Calculated properties

| Formula | Space group | Case | Method | Remark | Result |
|---|---|---|---|---|---|
| intermetallic Co<sub>4</sub>PdCu | P-6, hexagonal | - | r2SCAN+SOC | - | density of states within about 0.2 eV of the Fermi energy 0.749 states/eV per atom; largest local spin magnetic moment μ<sub>spin</sub> 1.952 Bohr magnetons; largest magnitude of the atomic orbital moment μ<sub>L</sub> 0.077 Bohr magnetons |
| intermetallic Ti<sub>2</sub>TaAl<sub>3</sub> | Cmmm, orthorhombic | - | HSE06 hybrid DFT | - | density of states within about 0.2 eV of the Fermi energy 0.451 states/eV per atom |
| tantalum nickel boride (TaNiB) | Cmcm, orthorhombic | under 8 GPa | BEEF-vdW | - | density of states within about 0.2 eV of the Fermi energy 0.345 states/eV per atom |
| intermetallic Ta<sub>5</sub>W<sub>2</sub> | R-3m, rhombohedral | - | HSE12s+SOC | - | density of states within about 0.2 eV of the Fermi energy 0.785 states/eV per atom |
| intermetallic La<sub>3</sub>Ni<sub>2</sub> | I4/mmm, tetragonal | - | HSE06 hybrid DFT | - | density of states within about 0.2 eV of the Fermi energy 0.889 states/eV per atom |
| intermetallic Na<sub>3</sub>Zn | Fm-3m, cubic | - | r2SCAN meta-GGA | - | density of states within about 0.2 eV of the Fermi energy 0.429 states/eV per atom; mean magnitude of the group velocity on the Fermi surface 8.225 10⁵ m/s; Voigt–Reuss–Hill shear modulus 4.13 GPa; polycrystalline Young's modulus (Hill) 11.24 GPa; second-order elastic constant C<sub>11</sub> 14.63 GPa; second-order elastic constant C<sub>12</sub> 12.70 GPa |
| magnesium scandium arsenide (Mg<sub>2</sub>ScAs<sub>2</sub>) | P-3m1, trigonal | (10-10) biaxial strain, ε<sub>∥</sub> = -3%, ε<sub>⊥</sub> = 0 | rVV10 | - | density of states within about 0.2 eV of the Fermi energy 0.469 states/eV per atom; total energy per atom referenced to zero strain 18.08 meV atom⁻¹; average in-plane stress (σ<sub>xx</sub> + σ<sub>yy</sub>)/2 (tensile > 0) -4.869 GPa |
| yttrium indium nitride (Y<sub>6</sub>In<sub>2</sub>N) | Fm-3m, cubic | - | PBEsol+SOC | doubtful | density of states within about 0.2 eV of the Fermi energy 0.678 states/eV per atom |
| intermetallic La<sub>4</sub>Ru<sub>4</sub>AlGa | C2, monoclinic | - | GGA-PBEsol | - | density of states within about 0.2 eV of the Fermi energy 0.595 states/eV per atom |
| intermetallic HfRh | P4/mmm, tetragonal | with the lattice vectors of NbRh | r2SCAN meta-GGA | - | density of states within about 0.2 eV of the Fermi energy 0.791 states/eV per atom; mean magnitude of the group velocity on the Fermi surface 6.285 10⁵ m/s |
| intermetallic WCo<sub>2</sub> | Fd-3m, cubic | - | GGA-PBEsol | - | density of states within about 0.2 eV of the Fermi energy 1.623 states/eV per atom; DOS spin polarization near E<sub>F</sub> -8.02 %; Voigt–Reuss–Hill shear modulus 162.6 GPa; polycrystalline Young's modulus (Hill) 417.1 GPa; second-order elastic constant C<sub>11</sub> 498.6 GPa; second-order elastic constant C<sub>12</sub> 229.7 GPa |
| Y<sub>5</sub>BSe<sub>4</sub> | I4/m, tetragonal | - | DFT-LDA | - | density of states within about 0.2 eV of the Fermi energy 0.347 states/eV per atom |
| intermetallic YRh<sub>2</sub>Zn<sub>3</sub> | P6/mmm, hexagonal | - | HSE06 hybrid DFT | - | density of states within about 0.2 eV of the Fermi energy 0.438 states/eV per atom |
| intermetallic Ca<sub>5</sub>Pb<sub>4</sub>Al | P4/mmm, tetragonal | under 1 GPa | HSE06 hybrid DFT | - | density of states within about 0.2 eV of the Fermi energy 0.318 states/eV per atom |
| L1₁-ordered PtCu | - | (10-10) in-plane biaxial strain of -1.6% | r2SCAN meta-GGA | - | density of states within about 0.2 eV of the Fermi energy 0.399 states/eV per atom; mean magnitude of the group velocity on the Fermi surface 7.775 10⁵ m/s; total energy per atom referenced to zero strain 8.355 meV atom⁻¹; average in-plane stress (σ<sub>xx</sub> + σ<sub>yy</sub>)/2 (tensile > 0) -6.132 GPa |
| intermetallic Y<sub>2</sub>Pt<sub>4</sub>ZnGa<sub>3</sub> | P-4m2, tetragonal | uniaxial strain ε = -2.4% along [110] | mBEEF | - | density of states within about 0.2 eV of the Fermi energy 0.391 states/eV per atom; total energy per atom referenced to zero strain 4.744 meV atom⁻¹; uniaxial stress (tension positive) -3.327 GPa |
| Sn2MnReO6 | Fm-3m | - | DFT-LDA | doubtful | density of states within about 0.2 eV of the Fermi energy 0.414 states/eV per atom; DOS spin polarization near E<sub>F</sub> 1.27 %; largest local spin magnetic moment μ<sub>spin</sub> 2.762 Bohr magnetons |
| manganese germanide (Mn<sub>8</sub>Ge) | I4/mmm, tetragonal | (001) in-plane biaxial strain of -0.8% | HSE06 hybrid DFT | - | density of states within about 0.2 eV of the Fermi energy 0.521 states/eV per atom; total energy per atom referenced to zero strain 1.727 meV atom⁻¹; average in-plane stress (σ<sub>xx</sub> + σ<sub>yy</sub>)/2 (tensile > 0) -3.143 GPa |
| FeAlGe | P4/nmm | - | vdW-DF3-opt1 | - | density of states within about 0.2 eV of the Fermi energy 0.613 states/eV per atom; Voigt–Reuss–Hill shear modulus 80.38 GPa; polycrystalline Young's modulus (Hill) 202.4 GPa; second-order elastic constant C<sub>11</sub> 251.1 GPa; second-order elastic constant C<sub>12</sub> 54.02 GPa; second-order elastic constant C<sub>13</sub> 93.31 GPa |
| intermetallic NbFe<sub>2</sub> | Fd-3m, cubic | NSP calculation | DFT-LDA | - | density of states within about 0.2 eV of the Fermi energy 1.482 states/eV per atom |
| 1T-VSe<sub>2</sub> | P-3m1, trigonal | under 0.5 GPa | r2SCAN+rVV10 | - | density of states within about 0.2 eV of the Fermi energy 0.519 states/eV per atom; mean magnitude of the group velocity on the Fermi surface 1.747 10⁵ m/s; DOS spin polarization near E<sub>F</sub> 83.82 %; largest local spin magnetic moment μ<sub>spin</sub> 1.319 Bohr magnetons |
| EuAgGa3 | I4mm | - | r2SCAN meta-GGA | not the ground state | density of states within about 0.2 eV of the Fermi energy 0.898 states/eV per atom; DOS spin polarization near E<sub>F</sub> 64.38 %; largest local spin magnetic moment μ<sub>spin</sub> 6.475 Bohr magnetons |
| tungsten arsenide (WAs) | Pnma, orthorhombic | (001) biaxial strain, ε<sub>∥</sub> = +3%, ε<sub>⊥</sub> = 0 | GGA-PBEsol | - | density of states within about 0.2 eV of the Fermi energy 0.487 states/eV per atom; total energy per atom referenced to zero strain 32.94 meV atom⁻¹; average in-plane stress (σ<sub>xx</sub> + σ<sub>yy</sub>)/2 (tensile > 0) 10.04 GPa |
| strontium copper antimonide (SrCuSb<sub>2</sub>) | P4/nmm, tetragonal | - | r2SCAN meta-GGA | - | density of states within about 0.2 eV of the Fermi energy 0.443 states/eV per atom |
| InGa<sub>3</sub>BAs<sub>5</sub> | R3m, rhombohedral | under 4 GPa | r2SCAN meta-GGA | - | density of states within about 0.2 eV of the Fermi energy 0.025 states/eV per atom |
| B2 PuSe | - | - | LDA (VWN) | - | density of states within about 0.2 eV of the Fermi energy 2.376 states/eV per atom; mean magnitude of the group velocity on the Fermi surface 1.028 10⁵ m/s; DOS spin polarization near E<sub>F</sub> 90.48 %; largest local spin magnetic moment μ<sub>spin</sub> 5.275 Bohr magnetons |
| HfFeBC | P4/nmm, tetragonal | (001) biaxial strain, ε<sub>∥</sub> = +4.5%, ε<sub>⊥</sub> = 0 | r2SCAN+SOC | not the ground state | density of states within about 0.2 eV of the Fermi energy 0.361 states/eV per atom; largest local spin magnetic moment μ<sub>spin</sub> 1.776 Bohr magnetons; largest magnitude of the atomic orbital moment μ<sub>L</sub> 0.040 Bohr magnetons |
| tantalum niobium vanadium nitride (TaNbVN<sub>3</sub>) | P3m1, trigonal | (0001) in-plane biaxial strain of +1% | r2SCAN meta-GGA | - | density of states within about 0.2 eV of the Fermi energy 0.092 states/eV per atom; total energy per atom referenced to zero strain 4.732 meV atom⁻¹; average in-plane stress (σ<sub>xx</sub> + σ<sub>yy</sub>)/2 (tensile > 0) 7.571 GPa |
| NiPtBi3 | P21/m | at 4 GPa | r2SCAN+rVV10 | - | density of states within about 0.2 eV of the Fermi energy 0.441 states/eV per atom |
| A15 Nb<sub>3</sub>Al | Pm-3n, cubic | under 4.5 GPa | AM05 | - | density of states within about 0.2 eV of the Fermi energy 1.460 states/eV per atom |
| yttrium copper phosphide (YCu<sub>3</sub>P<sub>2</sub>) | P-3m1, trigonal | - | r2SCAN+rVV10+SOC | - | density of states within about 0.2 eV of the Fermi energy 0.066 states/eV per atom |
| intermetallic CoCu<sub>3</sub>Al<sub>4</sub> | P4/mmm, tetragonal | - | DFT-LDA | - | density of states within about 0.2 eV of the Fermi energy 0.355 states/eV per atom; largest local spin magnetic moment μ<sub>spin</sub> 0.000 Bohr magnetons |